Computed values

With r2SCAN with half a core hole, we obtain for an O atom (neighbours Zn at 1.95 Å (which has 4 O), Zn at 1.99 Å (5 O), Zn at 2.06 Å (5 O), In at 2.16 Å (6 O)) in amorphous 1:1:2 indium-gallium-zinc oxide (melt-quench model no. 6, without defects, 1 eV smearing, energy calibration from the experimental ZnO peak position) (remark: not checked against measurements; a learned potential made the glass) an oxygen K-edge photoabsorption cross section at peak 1 of 4 of 1.13 Mb, a peak absorption cross section at the oxygen K edge (2nd peak out of 4) of 0.71 Mb, an O K-edge XANES peak cross-section (peak 3 of 4) of 0.80 Mb and a σ_peak (O K-edge, peak 4 of 4) of 0.98 Mb.

Calculations on an O atom (neighbours In at 2.11 Å (which has 6 O), In at 2.14 Å (5 O), In at 2.15 Å (6 O), In at 2.58 Å (7 O)) in amorphous In-Ga oxide (In:Ga = 3:1) (defect-free, quenched sample 7, 1 eV broadening, energy scale calibrated to ZnO's measured peak) with r2SCAN with half a core hole (remark: not checked against measurements; a learned potential made the glass) yield an oxygen K-edge photoabsorption cross section at peak 1 of 2 of 0.99 Mb and a peak absorption cross section at the oxygen K edge (2nd peak out of 2) of 0.97 Mb.

Calculations on an O atom (of a hydroxyl; neighbours Ga at 1.87 Å (which has 4 O), In at 2.20 Å (5 O); H at 0.975 Å; 0.97 Å from the defect) at interstitial H (charge +1; as a hydroxyl; nearest metals Ga at 2.4 Å, In at 2.6 Å, Ga at 2.7 Å, Zn at 2.9 Å and Ga at 3.2 Å) in amorphous 1:3:2 indium-gallium-zinc oxide (1 eV broadening, energies calibrated against the measured ZnO peak) with LAK with a full core hole on r2SCAN geometries (remark: not checked against measurements; a learned potential made the glass) yield an oxygen K-edge photoabsorption cross section at peak 1 of 3 of 1.51 Mb, a peak absorption cross section at the oxygen K edge (2nd peak out of 3) of 0.68 Mb and an O K-edge XANES peak cross-section (peak 3 of 3) of 0.45 Mb.

With LAK with a full core hole on r2SCAN geometries, we obtain for an O atom (of a hydroxyl; neighbours Ga at 2.00 Å (which has 5 O), In at 2.23 Å (6 O), Ga at 2.26 Å (6 O); H at 0.981 Å; 0.98 Å from the defect) at interstitial H (charge +1; as a hydroxyl; nearest metals Ga at 2.4 Å, Ga at 2.6 Å, Ga at 2.7 Å, In at 2.8 Å and In at 2.9 Å) in indium gallium oxide (amorphous, 1 In per 5 Ga) (1 eV broadening, energies calibrated against the measured ZnO peak) (remark: not checked against measurements; a learned potential made the glass) an oxygen K-edge photoabsorption cross section at peak 1 of 2 of 1.17 Mb and a peak absorption cross section at the oxygen K edge (2nd peak out of 2) of 1.26 Mb.

With r2SCAN with a full core hole, we obtain for an O atom (neighbours Zn at 2.05 Å (which has 5 O), In at 2.12 Å (6 O), In at 2.20 Å (6 O), In at 2.28 Å (6 O)) in indium zinc oxide (amorphous, 5 In per 1 Zn) (melt-quench model no. 1, without defects, 1 eV smearing, energy calibration from the experimental ZnO peak position) (remark: not checked against measurements; a learned potential made the glass) an oxygen K-edge photoabsorption cross section at peak 1 of 2 of 0.92 Mb and a peak absorption cross section at the oxygen K edge (2nd peak out of 2) of 0.81 Mb.

Calculations on an O atom (neighbours Ga at 1.85 Å (which has 4 O), Zn at 1.91 Å (4 O), In at 2.16 Å (5 O); 1.68 Å from the defect) at an O vacancy (charge +2; the missing O was bonded to 1 In, 1 Ga and 2 Zn; nearest metals Zn at 1.9 Å, Ga at 2.0 Å, Zn at 2.4 Å, In at 2.5 Å and Ga at 3.2 Å) in am-InGaZnO4 (1 eV broadening, energies calibrated against the measured ZnO peak) with r2SCAN with half a core hole (remark: not checked against measurements; a learned potential made the glass) yield an oxygen K-edge photoabsorption cross section at peak 1 of 4 of 1.36 Mb, a peak absorption cross section at the oxygen K edge (2nd peak out of 4) of 0.82 Mb, an O K-edge XANES peak cross-section (peak 3 of 4) of 0.63 Mb and a σ_peak (O K-edge, peak 4 of 4) of 0.58 Mb.

With LAK with a full core hole on r2SCAN geometries, we obtain for an O atom (neighbours Ga at 1.99 Å (which has 5 O), Ga at 2.00 Å (5 O), In at 2.11 Å (5 O)) in amorphous 1:4:1 indium-gallium-zinc oxide (melt-quench model no. 8, without defects, 1 eV smearing, energy calibration from the experimental ZnO peak position) (remark: not checked against measurements; a learned potential made the glass) an oxygen K-edge photoabsorption cross section at peak 1 of 4 of 0.94 Mb, a peak absorption cross section at the oxygen K edge (2nd peak out of 4) of 0.86 Mb, an O K-edge XANES peak cross-section (peak 3 of 4) of 0.79 Mb and a σ_peak (O K-edge, peak 4 of 4) of 0.52 Mb.

With r2SCAN with half a core hole, we obtain for an O atom (neighbours Ga at 1.82 Å (which has 4 O), In at 2.04 Å (5 O), In at 2.19 Å (6 O)) in amorphous In-Ga oxide (In:Ga = 2:1) (defect-free, quenched sample 4, 1 eV broadening, energy scale calibrated to ZnO's measured peak) (remark: not checked against measurements; a learned potential made the glass) an oxygen K-edge photoabsorption cross section at peak 1 of 4 of 1.03 Mb, a peak absorption cross section at the oxygen K edge (2nd peak out of 4) of 0.93 Mb, an O K-edge XANES peak cross-section (peak 3 of 4) of 1.01 Mb and a σ_peak (O K-edge, peak 4 of 4) of 0.43 Mb.

With r2SCAN with a full core hole, we obtain for an O atom (of a hydroxyl; neighbours Zn at 2.01 Å (which has 4 O), Zn at 2.01 Å (5 O), Zn at 2.04 Å (4 O); H at 0.971 Å; 0.97 Å from the defect) at interstitial H (charge +1; as a hydroxyl; nearest metals Zn at 2.2 Å, Zn at 2.3 Å, Zn at 2.5 Å, Zn at 2.7 Å and Zn at 2.7 Å) in amorphous In-Zn oxide (In:Zn = 1:3) (1 eV broadening, energy scale calibrated to ZnO's measured peak) (remark: not checked against measurements; a learned potential made the glass) an oxygen K-edge photoabsorption cross section at peak 1 of 2 of 1.22 Mb and a peak absorption cross section at the oxygen K edge (2nd peak out of 2) of 0.52 Mb.

Calculations on an O atom (neighbours In at 2.07 Å (which has 5 O), In at 2.12 Å (5 O), In at 2.18 Å (6 O), In at 2.22 Å (6 O)) in amorphous 10:1:1 indium-gallium-zinc oxide (melt-quench model no. 6, without defects, 1 eV smearing, energy calibration from the experimental ZnO peak position) with r2SCAN with half a core hole (remark: not checked against measurements; a learned potential made the glass) yield an oxygen K-edge photoabsorption cross section at peak 1 of 4 of 1.19 Mb, a peak absorption cross section at the oxygen K edge (2nd peak out of 4) of 0.91 Mb, an O K-edge XANES peak cross-section (peak 3 of 4) of 0.88 Mb and a σ_peak (O K-edge, peak 4 of 4) of 0.76 Mb.

With r2SCAN with a full core hole, we obtain for an O atom (neighbours Zn at 1.90 Å (which has 5 O), Zn at 1.94 Å (4 O), Zn at 1.95 Å (4 O)) in gallium zinc oxide (amorphous, 1 Ga per 1 Zn) (melt-quench model no. 5, without defects, 1 eV smearing, energy calibration from the experimental ZnO peak position) (remark: not checked against measurements; a learned potential made the glass) an oxygen K-edge photoabsorption cross section at peak 1 of 3 of 1.09 Mb, a peak absorption cross section at the oxygen K edge (2nd peak out of 3) of 0.65 Mb and an O K-edge XANES peak cross-section (peak 3 of 3) of 0.48 Mb.

Calculations on an O atom (neighbours Zn at 1.95 Å (which has 4 O), Zn at 2.18 Å (5 O), Zn at 2.21 Å (5 O), In at 2.29 Å (6 O)) in amorphous 5:1:6 indium-gallium-zinc oxide (melt-quench model no. 5, without defects, 1 eV smearing, energy calibration from the experimental ZnO peak position) with r2SCAN with a full core hole (remark: not checked against measurements; a learned potential made the glass) yield an oxygen K-edge photoabsorption cross section at peak 1 of 3 of 0.98 Mb, a peak absorption cross section at the oxygen K edge (2nd peak out of 3) of 0.82 Mb and an O K-edge XANES peak cross-section (peak 3 of 3) of 0.33 Mb.

Calculations on an O atom (neighbours Ga at 1.83 Å (which has 4 O), Ga at 1.99 Å (5 O), Zn at 2.05 Å (4 O), Zn at 2.43 Å (5 O)) in gallium zinc oxide (amorphous, 1 Ga per 2 Zn) (melt-quench model no. 6, without defects, 1 eV smearing, energy calibration from the experimental ZnO peak position) with LAK with a full core hole on r2SCAN geometries (remark: not checked against measurements; a learned potential made the glass) yield an oxygen K-edge photoabsorption cross section at peak 1 of 2 of 1.06 Mb and a peak absorption cross section at the oxygen K edge (2nd peak out of 2) of 0.58 Mb.

Calculations on an O atom (neighbours Zn at 1.94 Å (which has 4 O), Zn at 1.98 Å (4 O), Zn at 2.01 Å (4 O), Zn at 2.17 Å (5 O); 2.06 Å from the defect) at an O vacancy (charge +2; the missing O was bonded to 4 Zn; nearest metals Zn at 1.9 Å, Zn at 2.0 Å, Zn at 2.2 Å, Zn at 2.5 Å and Zn at 3.4 Å) in amorphous 1:1:4 indium-gallium-zinc oxide (1 eV broadening, energies calibrated against the measured ZnO peak) with LAK with a full core hole on r2SCAN geometries (remark: not checked against measurements; a learned potential made the glass; includes a lasting rearrangement of the glass) yield an oxygen K-edge photoabsorption cross section at peak 1 of 2 of 1.04 Mb and a peak absorption cross section at the oxygen K edge (2nd peak out of 2) of 0.58 Mb.

Calculations on an O atom (neighbours Ga at 1.85 Å (which has 4 O), Zn at 2.11 Å (5 O), In at 2.13 Å (6 O), In at 2.24 Å (6 O)) in amorphous 2:3:1 indium-gallium-zinc oxide (melt-quench model no. 3, without defects, 1 eV smearing, energy calibration from the experimental ZnO peak position) with r2SCAN with half a core hole (remark: not checked against measurements; a learned potential made the glass) yield an oxygen K-edge photoabsorption cross section at peak 1 of 3 of 1.02 Mb, a peak absorption cross section at the oxygen K edge (2nd peak out of 3) of 1.00 Mb and an O K-edge XANES peak cross-section (peak 3 of 3) of 0.39 Mb.

With LAK with a full core hole on r2SCAN geometries, we obtain for an O atom (neighbours Ga at 1.94 Å (which has 5 O), Zn at 1.94 Å (4 O), In at 2.03 Å (5 O)) in amorphous 3:2:1 indium-gallium-zinc oxide (melt-quench model no. 3, without defects, 1 eV smearing, energy calibration from the experimental ZnO peak position) (remark: not checked against measurements; a learned potential made the glass) an oxygen K-edge photoabsorption cross section at peak 1 of 2 of 1.14 Mb and a peak absorption cross section at the oxygen K edge (2nd peak out of 2) of 0.65 Mb.